Computed values

Within r2SCAN+U, RbFeF<sub>3</sub> (P4/mmm) is found to have an enthalpy of formation of -2.78 eV per atom. MgNiPtGa4 (P4/mmm) was studied in r²SCAN, where its enthalpy of formation equals -0.47 eV per atom. Within r2SCAN+U+rVV10, Ca<sub>4</sub>FeO<sub>5</sub> (R-3m) is found to have an enthalpy of formation of -2.91 eV per atom. Within r2SCAN+rVV10, Cs<sub>4</sub>CoH<sub>6</sub> (Im-3m) is found to have an enthalpy of formation of -0.22 eV per atom. Within GGA-PBE, SrCuMn2O6 (C2/m) is found to have an enthalpy of formation of -1.76 eV per atom. Na2TlInF6 (Pc) was studied in r²SCAN, where its enthalpy of formation equals -2.73 eV per atom. LiSc<sub>2</sub>Al<sub>3</sub> (R-3m) was studied in r²SCAN, where its enthalpy of formation equals -0.39 eV per atom. Within r2SCANh, tetragonal barium molybdate is found to have an enthalpy of formation of -2.74 eV per atom. As measured, it has a formation enthalpy of -1548 kJ/mol.